Computed values

When a substitutionally disordered alloy of W0.85Zr0.15S2 [R3m] is calculated with r2SCAN+rVV10, the ⟨dNN(W–S)⟩ is 2.41 angstrom and the ⟨dNN(Zr–S)⟩ is 2.53 angstrom.